First-principles data

* the reaction Rh(EtCp)(chd)* → Rh(cyclo[C(CHCH3)CHCHCHCH])(chd)* + H* on Rh(211) precovered with 7.3 CO per nm², 1.78 nm² cell, chd: 1,3-cyclohexadiene: optB88-vdW//rev-vdW-DF2 (remark: the same calculation in rev-vdW-DF2 missed its lab check on clean surfaces' barriers; it binds differently on the clean surface) ETS(covered) − ETS(clean), both relative to the gas phase 0.71 eV
* the reaction N2H4* → NH2NH* + H* on Ru(10-15) precovered with 1.8 (Cp) per nm², 1.69 nm² cell: r2SCAN+rVV10//rev-vdW-DF2 (remark: the same calculation in rev-vdW-DF2 missed its lab check on clean surfaces' barriers; the clean surface's cell may differ in width) ETS(covered) − ETS(clean), both relative to the gas phase 0.29 eV
* the reaction Mo(C6H6)(CO)3* → Mo(CO)3* + C6H6* on Mo(110) precovered with 9.1 NH per nm², 1.75 nm² cell: RPBE//rev-vdW-DF2 (remark: counts from the reactant's rearranged layer; the top may be too high, as its layer is in a higher form than the reactant's; only an estimate, as no saddle converged; the clean surface's value is doubtful) ETS(covered) − ETS(clean), both relative to the gas phase 2.73 eV
* reaction IrCp(CO)2* + H* → Ir(CO)2* + CpH* on Ir(211) precovered with 5.5 H per nm², 1.82 nm² cell: r2SCAN+rVV10//rev-vdW-DF2 (remark: the same calculation in rev-vdW-DF2 missed its lab check on clean surfaces' barriers; the clean surface's value is doubtful; the barrier may be too low, as DFT didn't follow the whole path; only an estimate, as no saddle converged; the clean surface's cell may differ in width) ETS(covered) − ETS(clean), both relative to the gas phase 1.63 eV
* the reaction Co(tmeda)Cl2* → Co(CH3N(CH2)CH2CH2N(CH3)CH3)Cl2* + H* on Si-terminated CoSi2(111) precovered with 8.1 H per nm², 1.49 nm² cell, tmeda: tetramethylethylenediamine: r2SCAN+rVV10//rev-vdW-DF2 (remark: the same calculation in rev-vdW-DF2 missed its lab check on clean surfaces' barriers; the layer has a lower arrangement that the search missed; the barrier may be far too high, as the path may not begin at the reactant's lowest pose; the clean surface was searched harder than the layer; the clean surface's value is doubtful) ETS(covered) − ETS(clean), both relative to the gas phase 1.86 eV
* the reaction Co(iPr-amd)2* → Co(CH3CH(CH2)NC(CH3)NCH(CH3)CH3)(iPr-amd)* + H* on Co/Si-terminated CoSi(100) precovered with 2.6 CH3 per nm², 1.56 nm² cell, iPr-amd: N,N'-diisopropylacetamidinate: r2SCAN+rVV10//rev-vdW-DF2 (remark: the same calculation in rev-vdW-DF2 missed its lab check on clean surfaces' barriers; the energy of spin polarization is rev-vdW-DF2's; the clean surface was searched harder than the layer; the slab's lower magnetic state isn't used; may be bound too weakly, as this method favours another spin) ETS(covered) − ETS(clean), both relative to the gas phase 1.69 eV
* elementary step AlH(CH3)2* → AlH(CH3)* + CH3* on NiAl(110) (Al/Ni termination) precovered with 3.7 Cp per nm², 1.64 nm² cell: optB88-vdW//rev-vdW-DF2 (remark: the same calculation in rev-vdW-DF2 missed its lab check on clean surfaces' barriers; the barrier may be far too high, as the path may not begin at the reactant's lowest pose; the clean surface's cell may differ in width) ETS(covered) − ETS(clean), both relative to the gas phase 0.64 eV